Ti4MoGa3 (space group I4/mmm); r²SCAN; field gradient Vzz (Ti) -3.36 ×10²¹ V/m²; field gradient's asymmetry (Ti) 0.56; quadrupole coupling size (Ti) 20.1 MHz; highest NQR line (Ti) 4.16 MHz; field gradient Vzz (Mo) 1.22 ×10²¹ V/m²; field gradient's asymmetry (Mo) 0.00